First-principles data

rev-vdW-DF2 predicts that MoP4 (#15) has a d_min(Mo-Mo) of 3.204 Å, a nearest Mo–P separation of 2.392 Å and a d_min(P-P) of 2.210 Å.

DFT-r2SCAN gives Mo (#229) (sheared along [100] on (001), cell otherwise free to relax) a min. Mo-Mo distance at max. stress (neighbors defined at zero strain) of 2.56 Å and a largest separation of initially neighboring molybdenum atoms at the highest stress reached of 3.32 Å.

DFT-r2SCAN predicts that the (323) twin boundary in C11b MoSi2 has a min. Mo-Mo interatomic distance, d_min of 2.72 Å, a nearest-neighbour Mo–Si spacing (minimum) of 2.46 Å and a min. Si-Si interatomic distance, d_min of 2.41 Å.

DFT-r2SCAN predicts that the (30-34) twin–matrix interface in MoP (structure type WC) has a min. Mo-Mo interatomic distance, d_min of 2.83 Å, a nearest-neighbour Mo–P spacing (minimum) of 2.37 Å and a min. P-P interatomic distance, d_min of 2.33 Å.